Calculated properties

Within HISS, a complex of a boron substitutional on silicon and an interstitial hydrogen atom (B$_\text{Si}$–H$_\text{i}$) in α-quartz silicon dioxide in P3$_{2}$21 (total magnetic moment 1 μB for q = -1 and 0 μB for q = -2) (remark: one charge is never the lowest (negative U); it has rearranged away from the named sites; the pair isn't bound at some charges; one vibration describes it poorly; such values missed their lab check) is found to have a Huang-Rhys parameter for charge state -1, from the relaxed geometry of charge state -2 of 80, an effective mode energy in charge state -1, one-dimensional -1/-2 configuration coordinate of 33 meV, a Huang-Rhys parameter for charge state -2, from the relaxed geometry of charge state -1 of 45, an effective mode energy in charge state -2, one-dimensional -1/-2 configuration coordinate of 62 meV and a spectral width of the emission at T = 0 K (h⁺ capture, initial q = -2) of 0.77 eV.

Within HSE06, Rh$_{3}$Te$_{4}$ in C2/m (r2SCAN-relaxed structure, b < c < a) is found to have a mean Fermi velocity v$_{F}$ of 7.23 ×10⁵ m/s.